Simulation summary

amorphous In-Ga-Zn-O (In:Ga:Zn = 4:1:1), In atom (bonded to 6 O; 4.00 Å from the defect) at an O vacancy holding one H (charge +1; as H on metal; the missing O was bonded to 1 In and 2 Ga; nearest metals Ga at 1.8 Å, In at 2.3 Å, Ga at 2.7 Å, In at 3.6 Å and In at 3.6 Å) by HSE06 on r2SCAN geometries (remark: such values missed their lab check, which had only other elements; a learned potential made the glass) => C_Q(¹¹⁵In) 179 MHz
diamond-cubic Ge (Fd-3m), Co on Ge's site, net spin 1 μB at charge 0 and 2 μB at charge -1 by HISS (remark: may be a broken-symmetry spin state; depends on the cell's size) => configuration coordinate displacement ΔQ for the 0/-1 transition 1.54 amu^½ Å, maximum ionic displacement between the 0 and -1 charge states 0.07 angstrom
Cl atom loss from gaseous MoOClBr to form MoOBr by B2GP-PLYP-D3(BJ)//ωB97X-D3(BJ) (remark: not checked against measurements) => BDE at 0 K 4.46 eV
zinc and vanadium co-doped AlN, hexagonal BN-like polymorph with planarity enforced, 4.17% and 2.08% of cation sites respectively, stress-free, one quasi-random Al45Zn2VN48 cell by r²SCAN (remark: not checked against measurements) => ΔE relative to wurtzite 219.1 meV per formula unit
Co (Fm-3m), F trapped at a vacancy, ferromagnetic by r2SCAN on rescaled RPBE geometries (remark: not checked against measurements; this functional tends to overestimate metals' moments) => log10 of the vacancy-to-host-atom ratio at which half of the fluorine is trapped at 100 °C -31.0, log10 of the vacancy-to-host-atom ratio at which half of the fluorine is trapped at 400 °C -17.9, log10 of the vacancy-to-host-atom ratio at which half of the fluorine is trapped at 800 °C -11.9
GaEt3 adsorbed on amorphous SiO2 with 4.1 Si-CH3 per nm², coverage 0.69 per nm², intact by ωB97M-V//r2SCAN+rVV10 (remark: not checked against measurements; one small patch, and a learned potential made the glass) => binding energy to the surface (negative if bound) -0.82 eV
amorphous phase of InGaZnO4 (3 K/ps quench), 24 In atoms, defect-free, quenched sample 3 by r²SCAN (remark: not checked against measurements; a learned potential made the glass) => average initial-state chemical shift in In 1s binding energy for the 9 sites that are 5-fold coordinated by oxygen, referenced to the mean over all indium sites 0.08 eV, average initial-state chemical shift in In 1s binding energy for the 14 sites that are 6-fold coordinated by oxygen, referenced to the mean over all indium sites -0.07 eV
wurtzite AlN in which Be replaces 2.08% of the cations and O replaces 2.08% of the anions, stress-free, one quasi-random Al47BeN47O cell by r²SCAN => longitudinal sound velocity v33^D 11.20 km/s
Cl-terminated Si(100)-(2×1) (one Cl per dimer atom), one impact of a neutral 50 eV Ar atom, incident at 75° from the normal, on a line that passes 1.52 Å from Cl 1.9 Å above the top and 0.90 Å from Cl 1.9 Å above the top, slab at 0 K, depths below the host's highest atom, negative above it by r2SCAN molecular dynamics (remark: one trajectory, not a mean) => nearest-neighbor distance of the projectile at t = 119.5 fs 4.11 angstrom
oxygen vacancy in a stack of (001)-oriented monoclinic HfO2 between two TaN(001) electrodes, 4.4 Å from the electrode's outer plane at interface 1, in the monoclinic HfO2, at a site bonded to 3 Hf, 7.5×10¹³ per cm² by HSE06 (remark: one site in one model; not checked against measurements) => E_form (EF = electrode Fermi level, μ referenced to molecular O2) 6.49 eV, reaction energy for O scavenging from this site by the electrode, interstitial incorporation in its interior (negative = exothermic) 4.43 eV, oxygen scavenging energy of this site, with the O filling an existing N vacancy of the electrode (negative = favorable) 4.02 eV, segregation energy of this site's O to the nearer interface (negative = segregation favored) 0.37 eV
α-Al2O3 (R-3c), Zn atom occupying an Al lattice site (Zn_Al), charge -1, no free-carrier scattering, 1e20 defects/cm³, averaged over directions by r2SCAN + T-matrix and Boltzmann transport (remark: this method missed its lab check on dopants that give free carriers; the defect's scattering is probably a little low) => 300 K lattice thermal conductivity with phonon MFPs boundary-limited to 20 nm 11.5 W m⁻¹ K⁻¹, 300 K lattice thermal conductivity with phonon MFPs boundary-limited to 100 nm 18.1 W m⁻¹ K⁻¹, 300 K lattice thermal conductivity with phonon MFPs boundary-limited to 1000 nm 26.3 W m⁻¹ K⁻¹
Rh2Si (Pnma), 0.2 at.% excess Rh by r2SCAN + transition-state theory with r2SCAN vibrations (remark: this method missed its lab check on diffusion in compounds; a lower path may exist) => Arrhenius activation energy of the a-axis net-transport diffusion coefficient (not the tracer one) of Rh at 300 °C 3.39 eV, log10 of the mass-transport (non-tracer) diffusion coefficient of Rh along the a axis in cm²/s at 100 °C -44.8, log10 of the mass-transport (non-tracer) diffusion coefficient of Rh along the a axis in cm²/s at 300 °C -29.8, log10 of the mass-transport (non-tracer) diffusion coefficient of Rh along the a axis in cm²/s at 400 °C -25.4, Arrhenius prefactor of the a-axis net-transport (non-tracer) diffusivity of Rh 0.8 cm²/s, activation volume ΔV* of the net-transport diffusion coefficient of Rh along a (not the tracer coefficient) 1.02 atomic volumes